DFT results

| crystal | case | functional | result |
|---|---|---|---|
| trigonal yttrium oxyfluoride | substitutional In on the Y site | r2SCAN | distance from the In atom to its nearest neighbour, O (charge 0) 2.13 Å; displacement of the In atom from the lattice site (charge 0) 0.07 Å; distance from the In atom to its nearest neighbour, O (charge -2) 2.47 Å; displacement of the In atom from the lattice site (charge -2) 0.02 Å |
| tetragonal lead titanate | substitutional In on the Ti site | r2SCAN | distance from the In atom to its nearest neighbour, O (charge -1) 2.04 Å; displacement of the In atom from the lattice site (charge -1) 0.06 Å |